With r2SCAN on RPBE geometries, we obtain for 1/2⟨110⟩ edge dislocation with an O interstitial in Ni (#225) (b = 1/2⟨110⟩, line direction ⟨112⟩, slip plane (111), defect spacing of 8.7 Å along the line) (remark: this method missed its lab check) a defect–dislocation binding energy, positive for attraction of 1.47 eV.

Calculations on Hf5Si3 (#193) with optB88-vdW//rev-vdW-DF2 yield a ΔH_f of -0.67 eV/atom. In the lab, Hf5Si3 (P63/mcm) shows a formation enthalpy of -559 kJ/mol (298 K).

Calculations on a hydrogen interstitial defect in c-BN (net charge +1 e) with PBEsol (remark: from a small supercell, whose images affect the defect strongly) yield a minimum hydrogen–nitrogen separation r_min of 1.04 Å, a minimum hydrogen–boron separation r_min of 1.40 Å, a distance between H and its 2nd closest neighboring N atom of 1.65 Å and a H–B distance (2nd to 3rd nearest B atoms) of 1.84 Å.

With r²SCAN, we obtain for a Ga atom (bonded to 4 O at 1.82 to 1.93 Å) in amorphous oxide with a metal composition of In:Ga:Zn = 2:1:2 (sample 2, generated by quenching, no defect introduced) (remark: such values missed their lab check; a learned potential made the glass) a C_Q (e²qQ/h) of ⁷¹Ga of 19.7 MHz and an asymmetry parameter of the nuclear quadrupole interaction of 0.73.